Calculated properties

- tetragonal BaTiO3(100)/cubic BaZrO3(110) stack: r2SCAN+rVV10 with HSE06 band edges barrier height for holes going from BaTiO3 to BaZrO3 -0.230 eV, barrier height for electrons going from BaZrO3 to BaTiO3 -1.62 eV
- cubic KZnF3(100)/cubic PbS(100) stack: r2SCAN+rVV10 with HSE06 band edges barrier height for holes going from KZnF3 to PbS -3.43 eV, barrier height for electrons going from PbS to KZnF3 2.50 eV
- cubic RbF(100)/cubic BaSnO3(100) stack: r2SCAN+rVV10 with HSE06 band edges barrier height for holes going from RbF to BaSnO3 -2.70 eV, barrier height for electrons going from BaSnO3 to RbF 2.46 eV
- orthorhombic CaSO4(001)/cubic CaF2(111) stack: r2SCAN+rVV10 with HSE06 band edges barrier height for holes going from CaSO4 to CaF2 1.15 eV, barrier height for electrons going from CaF2 to CaSO4 -0.122 eV
- cubic RbF(100)/orthorhombic AlInN2(100) [wurtzite (11-20)] stack: r2SCAN+rVV10 with HSE06 band edges barrier height for holes going from RbF to AlInN2 -6.30 eV, barrier height for electrons going from AlInN2 to RbF -1.07 eV
- cubic KBr(100)/tetragonal CaO2(001) stack, coincidence cell 2: r2SCAN+rVV10 with HSE06 band edges barrier height for holes going from KBr to CaO2 -0.105 eV, barrier height for electrons going from CaO2 to KBr 0.301 eV
- hexagonal Sc2O2S(0001)/4H SiC(0001)A stack: r2SCAN+rVV10 with HSE06 band edges barrier height for holes going from Sc2O2S to SiC -0.752 eV, barrier height for electrons going from SiC to Sc2O2S -0.651 eV
- cubic LiBr(100)/tetragonal AgAuF4(100) stack: r2SCAN+rVV10 with HSE06 band edges barrier height for holes going from LiBr to AgAuF4 0.837 eV, barrier height for electrons going from AgAuF4 to LiBr 4.67 eV
- cubic Cs2TeCl6(100)/tetragonal SrMoO4(001) stack: r2SCAN+rVV10 with HSE06 band edges barrier height for holes going from Cs2TeCl6 to SrMoO4 1.54 eV, barrier height for electrons going from SrMoO4 to Cs2TeCl6 -0.451 eV
- tetragonal NiF2(100)/monoclinic GdNbO4(010) stack: r2SCAN+rVV10 with HSE06 band edges (remark: 4f levels left out) barrier height for holes going from NiF2 to GdNbO4 0.0816 eV, barrier height for electrons going from GdNbO4 to NiF2 0.883 eV
- Pm-3m KHgF3(110) on R-3m RbSmS2(10-14): r2SCAN+rVV10 with HSE06 band edges (remark: 4f levels left out) barrier height for holes going from KHgF3 to RbSmS2 -1.09 eV, barrier height for electrons going from RbSmS2 to KHgF3 -2.01 eV
- zircon-type CaCrO4(110)/4H SiC(10-10) stack: r2SCAN+rVV10 with HSE06 band edges barrier height for holes going from CaCrO4 to SiC -2.11 eV, barrier height for electrons going from SiC to CaCrO4 -1.70 eV
- InSe(0001) [P6_3/mmc]/rhombohedral CrGeTe3(0001) stack: r2SCAN+rVV10 with HSE06 band edges barrier height for holes going from InSe to CrGeTe3 -0.454 eV
- rhombohedral Al2O3(01-12)/rhombohedral B(01-12) stack: r2SCAN+rVV10 with HSE06 band edges barrier height for holes going from Al2O3 to B -4.79 eV, barrier height for electrons going from B to Al2O3 1.35 eV
- P-3m1 MgCl2(0001) on Fm-3m Li2Te(110), fit 3: r2SCAN+rVV10 with HSE06 band edges barrier height for holes going from MgCl2 to Li2Te -3.88 eV, barrier height for electrons going from Li2Te to MgCl2 0.201 eV
- R-3m LiRhO2(0001) on Pna21 ZnGeN2(120): r2SCAN+rVV10 with HSE06 band edges barrier height for holes going from LiRhO2 to ZnGeN2 -0.355 eV, barrier height for electrons going from ZnGeN2 to LiRhO2 -0.237 eV
- cubic NaCl(110)/hexagonal MoTe2(0001) stack: r2SCAN+rVV10 with HSE06 band edges barrier height for holes going from NaCl to MoTe2 -2.33 eV, barrier height for electrons going from MoTe2 to NaCl 3.14 eV
- chalcopyrite AgAlTe2(103)/orthorhombic Zr3N4(100) stack: r2SCAN+rVV10 with HSE06 band edges barrier height for holes going from AgAlTe2 to Zr3N4 1.24 eV, barrier height for electrons going from Zr3N4 to AgAlTe2 1.25 eV
- cubic CaS(100)/PbFCl-type NdOCl(001) stack: r2SCAN+rVV10 with HSE06 band edges (remark: 4f levels left out) barrier height for holes going from CaS to NdOCl 2.00 eV, barrier height for electrons going from NdOCl to CaS -0.540 eV
- cubic BN(110)/hexagonal MgTe(11-20) stack: r2SCAN+rVV10 with HSE06 band edges barrier height for holes going from BN to MgTe -2.10 eV, barrier height for electrons going from MgTe to BN 0.583 eV
- cubic CaF2(110)/rhombohedral RbSmO2(10-14) stack: r2SCAN+rVV10 with HSE06 band edges (remark: 4f levels left out) barrier height for holes going from CaF2 to RbSmO2 -3.31 eV, barrier height for electrons going from RbSmO2 to CaF2 1.30 eV
- cubic KMgF3(100)/cubic CsF(100) stack: r2SCAN+rVV10 with HSE06 band edges barrier height for holes going from KMgF3 to CsF -0.633 eV, barrier height for electrons going from CsF to KMgF3 1.82 eV
- P63mc BeO(0001)B on Cmc21 Mg2PN3(100), fit 2: r2SCAN+rVV10 with HSE06 band edges barrier height for holes going from BeO to Mg2PN3 -3.34 eV, barrier height for electrons going from Mg2PN3 to BeO 1.11 eV
- tetragonal YPO4(100)/tetragonal PtS(100) stack, coincidence cell 2: r2SCAN+rVV10 with HSE06 band edges barrier height for holes going from YPO4 to PtS -3.68 eV, barrier height for electrons going from PtS to YPO4 2.62 eV
- Fm-3m NaCl(100) on I4/mmm Ba2ZrS4(001): r2SCAN+rVV10 with HSE06 band edges barrier height for holes going from NaCl to Ba2ZrS4 -2.79 eV, barrier height for electrons going from Ba2ZrS4 to NaCl 2.53 eV
- hexagonal ZnO(10-10)/ilmenite-type CaSnO3(01-12) stack: r2SCAN+rVV10 with HSE06 band edges barrier height for holes going from ZnO to CaSnO3 1.20 eV, barrier height for electrons going from CaSnO3 to ZnO -1.08 eV
- SiO2(101) [P4_12_12]/orthorhombic AlGaN2(100) [wurtzite (11-20)] stack, coincidence cell 2: r2SCAN+rVV10 with HSE06 band edges barrier height for holes going from SiO2 to AlGaN2 -1.75 eV, barrier height for electrons going from AlGaN2 to SiO2 1.42 eV
- P4/nmm LaOCl(001) on P4/nmm LaOF(001): r2SCAN+rVV10 with HSE06 band edges barrier height for holes going from LaOCl to LaOF 0.0323 eV, barrier height for electrons going from LaOF to LaOCl -0.759 eV
- orthorhombic BaCl2(100)/orthorhombic SrCaGe(100) stack: r2SCAN+rVV10 with HSE06 band edges barrier height for holes going from BaCl2 to SrCaGe -5.23 eV, barrier height for electrons going from SrCaGe to BaCl2 0.166 eV
- Fm-3m LaN(100) on I4/mcm Ba3SiO5(001): r2SCAN+rVV10 with HSE06 band edges barrier height for holes going from LaN to Ba3SiO5 1.52 eV, barrier height for electrons going from Ba3SiO5 to LaN -2.78 eV
- cubic Si(100)/monoclinic Bi2Se3O10(100) stack: r2SCAN+rVV10 with HSE06 band edges barrier height for holes going from Si to Bi2Se3O10 3.02 eV, barrier height for electrons going from Bi2Se3O10 to Si -0.555 eV
- cubic ZnSe(110)/rhombohedral Ba3As2O8(01-12) stack: r2SCAN+rVV10 with HSE06 band edges barrier height for holes going from ZnSe to Ba3As2O8 2.94 eV, barrier height for electrons going from Ba3As2O8 to ZnSe -0.985 eV